r²SCAN+U run on CaNi2O4 (Pbcm, orthorhombic) finished: modulus of elasticity in shear = 83.8 GPa, Young's modulus of elasticity = 211 GPa, ν = 0.26, density = 5.20 g cm⁻³, bulk modulus = 145 GPa, universal elastic anisotropy index = 0.12
r2SCAN run on Sc2TaNbC4 (P2/m, monoclinic) finished: modulus of elasticity in shear = 182 GPa, Young's modulus of elasticity = 435 GPa, ν = 0.20, density = 7.29 g cm⁻³, bulk modulus = 239 GPa, universal elastic anisotropy index = 0.03
r2SCAN run on Zr2Mn4Al3C3 (C2/c) finished: modulus of elasticity in shear = 118 GPa, Young's modulus of elasticity = 275 GPa, ν = 0.16, density = 5.66 g cm⁻³, bulk modulus = 136 GPa, universal elastic anisotropy index = 0.02
r2SCAN run on PtSi2 (Pnnm, orthorhombic) finished: modulus of elasticity in shear = 79.6 GPa, Young's modulus of elasticity = 205 GPa, ν = 0.29, density = 8.70 g cm⁻³, bulk modulus = 154 GPa, universal elastic anisotropy index = 1.2
r2SCAN run on Zr3O2 (R-3c, rhombohedral) finished: modulus of elasticity in shear = 109 GPa, Young's modulus of elasticity = 274 GPa, ν = 0.26, density = 7.06 g cm⁻³, bulk modulus = 189 GPa, universal elastic anisotropy index = 0.27
r2SCAN run on MgPt2Al (P4/mmm, tetragonal) finished: modulus of elasticity in shear = 74.2 GPa, Young's modulus of elasticity = 193 GPa, ν = 0.30, density = 12.2 g cm⁻³, bulk modulus = 160 GPa, universal elastic anisotropy index = 0.19
r²SCAN+U run on Ca3Fe2TiO8 (P21, monoclinic) finished: modulus of elasticity in shear = 69.5 GPa, Young's modulus of elasticity = 181 GPa, ν = 0.30, density = 4.02 g cm⁻³, bulk modulus = 152 GPa, universal elastic anisotropy index = 0.07
r²SCAN+U run on Ni2O(SO4) (I41/amd) finished: modulus of elasticity in shear = 64.6 GPa, Young's modulus of elasticity = 168 GPa, ν = 0.30, density = 4.36 g cm⁻³, bulk modulus = 141 GPa, universal elastic anisotropy index = 0.11